the reaction Rh(MeCp)(chd)(g) + 12 NH3(g) → Rh(s) + 12 HCN(g) + 39/2 H2(g), chd: 1,3-cyclohexadiene; RPBE//rev-vdW-DF2 (remark: this method missed its lab check, putting depositions too far uphill); reaction energy (electronic) 23.82 eV; Gibbs free energy change at 200 °C for gaseous reactants and products each at 1 bar 7.38 eV; Gibbs free energy change at 300 °C for gaseous reactants and products each at 1 bar 4.89 eV; Gibbs free energy change at 400 °C for gaseous reactants and products each at 1 bar 2.35 eV
the reaction Mo(PF3)6(g) + 9 N2H4(g) → Mo(s) + 9 N2(g) + 6 PH3(g) + 18 HF(g); RPBE//rev-vdW-DF2 (remark: this method missed its lab check, putting depositions too far uphill); reaction energy (electronic) 4.31 eV; Gibbs free energy change at 200 °C for gaseous reactants and products each at 1 bar -15.09 eV; Gibbs free energy change at 300 °C for gaseous reactants and products each at 1 bar -18.45 eV; Gibbs free energy change at 400 °C for gaseous reactants and products each at 1 bar -21.84 eV
reaction Ru(tmm)(CO)3(g) + 11/2 O2(g) → Ru(s) + 7 CO2(g) + 3 H2(g), tmm: trimethylenemethane; RPBE//rev-vdW-DF2 (remark: this method missed its lab check, putting depositions too far uphill); reaction energy (electronic) -22.64 eV; Gibbs free energy change at 200 °C for gaseous reactants and products each at 1 bar -24.69 eV; Gibbs free energy change at 300 °C for gaseous reactants and products each at 1 bar -25.05 eV; Gibbs free energy change at 400 °C for gaseous reactants and products each at 1 bar -25.41 eV